Simulation summary

r2SCAN ΔSCF on r2SCAN+rVV10 geometries predicts that an N atom (in F2N; bonded to 2 F, and to N of the surface) of reacted NF3 (split into F2N (on N) and F (on Hf)) on aminated monoclinic HfO2(001), with 3.8 bridging NH2 and 3.8 bridging OH per nm² (coverage 0.95 per nm²) (remark: not checked against measurements; the surface is metastable, as it has a lower form; other products may be lower; less sure, as electrons probably drifted into a level that the hole pulls down) has a N 1s XPS peak shift in binding energy, referenced to N with 3 bonded F neighbours in NF3 vapour of -4.27 eV and a screening contribution to the N 1s binding energy shift with respect to N bound to 3 F atoms in gaseous NF3 of -2.10 eV.
r2SCAN ΔSCF on HSE06 geometries predicts that an N atom (bonded to 4 Ga at 1.98 to 2.13 Å and 1 Al at 2.21 Å; 4.9 Å from the defect's centre; 1.2 Å into the Al0.25Ga0.75N from the interface at the Ga face (0001) of GaN) at an N vacancy (charge +3; 6.1 Å into the Al0.25Ga0.75N from the interface at the Ga face (0001) of GaN) in a stack of commensurately strained Al0.25Ga0.75N on (0001) GaN (remark: atoms' shifts narrowly missed their lab check; one small model of the interface; the alloy is an ordered stand-in) has a N 1s core-level shift relative to the same atom in the defect-free structure of 1.17 eV.
r2SCAN ΔSCF on r2SCAN+rVV10 geometries predicts that an N atom (bonded to 2 C and Mo, and to Mo of the surface; one of 2 alike) of intact adsorbed Mo(NtBu)2(NMe2)2 on bare (110)-oriented molybdenum surface (coverage 0.65 per nm²) (remark: not checked against measurements; at best metastable, as a reacted form is lower) has a core-level N 1s binding-energy shift (relative to N bonded to 2 C and Mo in gaseous Mo(NtBu)2(NMe2)2, after adding the adsorbate-free surface's work function) of 0.11 eV, an initial-state part of the N 1s shift (relative to N bonded to 2 C and Mo in gaseous Mo(NtBu)2(NMe2)2, after adding the adsorbate-free surface's work function) of 2.12 eV and a final-state (screening) part of the N 1s shift (relative to N bonded to 2 C and Mo in gaseous Mo(NtBu)2(NMe2)2, after adding the adsorbate-free surface's work function) of -2.01 eV.
PBEsol ΔSCF on HSE06 geometries gives an N atom (bonded to 3 Si at 1.66 to 1.76 Å; 5.3 Å from the defect's centre; 5.4 Å into the amorphous Si3N4 from the interface at the metal face (0001) of Al0.25Ga0.75N) at an N vacancy (charge 0; spin moment 1 μB; 3.7 Å into the amorphous Si3N4 from the interface at the N face (000-1) of Al0.25Ga0.75N) in a stack of Si3N4 on the polar planes of Al0.25Ga0.75N (remark: atoms' shifts narrowly missed their lab check; one small model of the interface; the mean of any spin-split line; the carrier is trapped on other atoms nearby) a N 1s core-level shift relative to the same atom in the defect-free structure of 0.09 eV.